First-principles data

Zn2Ti3O8 (C2/m), neutral Ti vacancy (site 1 of 2), 26-atom cell by r2SCAN meta-GGA → total magnetization of the cell 4 μB, largest local magnetic moment (spin contribution) 0.606 μB
WMoSTe$_3$ (Pm) by PET-OMat-S+D3(BJ) (machine-learned potential) → mean atomic volume 22.8 Å^3/atom
ilmenite-type ZnGeO$_3$ (R$\bar{3}$) by DFT-LDA → calculated electronic band gap 2.55 eV
FeIr$_5$ (Cm) by DFT (PBEsol) → mean atomic volume 13.7 Å^3/atom
Cs$_2$RbKCd$_4$Sb$_2$As$_2$ (P1) by HSE06 hybrid DFT → mixing enthalpy with respect to P1 CsRbCd$_2$SbAs and P1 CsKCd$_2$SbAs -0.371 meV per atom
half-Heusler ScPtSn(110) slab, 9.0 Å thin film by r2SCAN meta-GGA → E$_{vac}$ − E$_F$ 3.86 eV
Mg$_4$Sn$_3$(100) slab (Immm), 6.5 Å thin film by r2SCAN meta-GGA → electronic DOS in a window of about ±0.2 eV centered on the Fermi energy 0.431 states/eV per atom
ScNbCo4 (F-43m), neutral O interstitial, 24-atom cell by vdW-DF-cx → electronic DOS in a window of about ±0.4 eV centered on the Fermi energy 1.250 states/eV per atom
K$_2$CdSbH (P2$_1$/m) by DFT (PBEsol) → calculated direct band gap 0.952 eV
LaRuNAs (P4/nmm), (100) surface, 6.1 Å film by r2SCAN meta-GGA → surface formation energy 1.47 J m⁻²
Pb$_2$Cd$_5$Te$_7$ (P1), neutral Cd vacancy (site 1 of 5), supercell size: 28 atoms by HSE06 hybrid DFT → calculated width of the largest electronic gap close to E$_F$ 0.810 eV, calculated highest occupied to lowest unoccupied eigenvalue gap 0.473 eV
HfZr$_3$Pd$_2$ (P4mm) by DFT (PBEsol) → electronic DOS in a window of about ±0.4 eV centered on the Fermi energy 0.694 states/eV per atom, modulus of rigidity (Hill average) 54.97 GPa, aggregate Young's modulus Y (VRH) 145.7 GPa, C11 221.4 GPa, C12 95.33 GPa, C13 114.9 GPa